compound, system, functional, remark, result
interstitial Cu near the a-Al2O3/a-InGa3Zn2O8 interface, "1.0 Å from interface 2 in a-InGa3Zn2O8, bonded to 4 O for q = +3 and to 2 O for q = +1", TASK, one site in one model; includes a wider rearrangement of the stack; the defect moves or rebonds away from this site; not converged with the cell's size, "trap energy ET − EV for the +2/+1 transition, with respect to the a-InGa3Zn2O8 valence band 1.60 eV"
Ga on Hf's site near the interface of amorphous HfO2 on amorphous InGa3Zn2O8, "1.5 Å into the amorphous HfO2 from interface 2, at a site bonded to 6 O", DFT (r2SCAN), one site in one model; involves a charge at which the stack's own anions bond to each other; the same calculation in HSE06 missed its lab check, "trap energy ET − EV for the +1/-1 transition, with respect to the a-InGa3Zn2O8 valence band 0.36 eV"